{"compound": "vacuum-separated Hf0.5Zr0.5O2 (001) slab containing 6 cation planes and constructed from the antipolar orthorhombic structure (space group Pbca)", "system": "indexed on a 10.0 × 5.2 × 5.1 Å cell, Hf and Zr in alternate planes, in-plane lattice relaxed, with areas as cut, bare", "method": "r²SCAN+rVV10", "remark": "not checked against measurements", "lower principal in-plane strain from the bulk's lattice (positive if tensile) [%]": -0.50, "higher principal in-plane strain from the bulk's lattice (positive if tensile) [%]": -0.17, "energy gained by relaxing the in-plane lattice [meV per cation]": 1.0}